DFT results

## orthorhombic ScLaSe3 (Pnma)
DFT (r2SCAN) results
hole mass (harmonic mean over directions): 0.381 m_e

## monoclinic Ba2CN2Cl2 (C2/m)
DFT-PBEsol results
static dielectric constant: 7.9

## tetragonal AgRbSe (P4/nmm)
r²SCAN+SOC results
calculated smallest direct gap: 0.873 eV

## orthorhombic Bi2YLaO4Se2 (Amm2)
DFT (r2SCAN) results
static dielectric constant: 46.9